crystal & system & functional & remark & Ea relative to separately adsorbed reactants [eV] \\
\hline
reaction Rh(CH2CHCHCH2)(Cp)* + O* → Rh(Cp)* + CH2CHCH(CH2)O* on Rh(100) & - & optB88-vdW//rev-vdW-DF2 & the same calculation in rev-vdW-DF2 missed its lab check; an adsorbate's ring lies on the surface, and has nearly left its metal; the saddle is only one stage's, and another may be higher; a lower path, on which other bonds change too, may exist; DFT didn't follow the whole path & 2.39 \\
reaction Ir(hfac)(CO)2* + H* → Ir(CO)2* + Hhfac* on Ir(211) & Hhfac: hexafluoroacetylacetone (enol), hfac: hexafluoroacetylacetonate & rev-vdW-DF2 & this method missed its lab check; the path may rise further; only an estimate, as no saddle converged & 1.29 \\